Calculated properties

Within HSE06-D3(BJ)//r²SCAN+rVV10, the etch step (*Ge)GeH(OH)2 + HCl(g) → *GeH + GeHCl(OH)2(g) (HCl breaking the last Ge-Ge back bond) on Ge(111), with one H on each top Ge atom (1.25 nm² cell) (remark: not checked against measurements) is found to have a reactant adsorption energy (negative if bound) of -0.40 eV, a ΔE (separated reactants → separated products) of -0.01 eV, a ΔE (separated reactants → adsorbed products) of -0.32 eV and an E$_{des}$ of the gaseous product of 0.31 eV.
Within LDA on r²SCAN+rVV10 geometries, a short-circuited TiN(111)/Hf$_{0.5}$Zr$_{0.5}$O$_2$(001)/TiN(111) capacitor with a polar Pca2_1 film and Ti-terminated electrodes (8 cation planes thick, ordered alloy, rock-salt TiN strained to fit the film, abrupt single-domain model, polarization counted from cubic fluorite, with Hf in place of all the outermost cations at its top interface) (remark: not checked against measurements; such voltages were far off in lab checks, mostly with the wrong sign) is found to have a built-in voltage V$_{bi}$ (top minus bottom electron barrier, D = 0) of 0.25 V.